MS2 predicts that Pb3HgSTe3 (space group R3m) has a calculated lowest direct band-gap energy E_dir of 0.702 eV. DFT-HSE06 predicts that NbCoPb (space group F-43m) has a calculated lowest direct band-gap energy E_dir of 1.588 eV. DFT-HSE06 gives calcium metavanadate (space group C2/m) (biaxial ε∥ = -4.5%, (001) plane) a calculated lowest direct band-gap energy E_dir of 4.680 eV. DFT-r2SCAN gives Ba2AgSb (space group R3m) a calculated lowest direct band-gap energy E_dir of 0.898 eV. DD-r²SCANH predicts that Au3TaSSe3 (space group R3m) has a calculated lowest direct band-gap energy E_dir of 1.968 eV. MN12-SX gives Sr2Ca2Bi2S (space group I4/mmm) (-1.5% uniaxial strain along [001]) a calculated lowest direct band-gap energy E_dir of 1.704 eV. DFT-HSE06 predicts that RbNbSe3 (space group Cmc2_1) (biaxial ε∥ = +1%, (001) plane) has a calculated lowest direct band-gap energy E_dir of 0.542 eV, an E_strain of 0.606 meV/atom and a direction-averaged in-plane stress σip (positive for tension) of 0.315 GPa. M11 gives InBiO4 (space group P2/c) (biaxial ε∥ = +1.5%, (001) plane) (remark: doubtful) a calculated lowest direct band-gap energy E_dir of 6.284 eV. DFT-r2SCAN gives Zn3SSeTe (space group Imm2) a calculated lowest direct band-gap energy E_dir of 1.610 eV. GW (G₀W₀@r²SCAN) predicts that TeS2 (space group C2) has a calculated lowest direct band-gap energy E_dir of 2.316 eV. DFT-PBEsol gives Ag2Bi2O2SSe (space group P4mm) a calculated lowest direct band-gap energy E_dir of 0.651 eV. GAM gives 1T-hafnium disulfide (at a pressure of 2 GPa) a calculated lowest direct band-gap energy E_dir of 2.019 eV.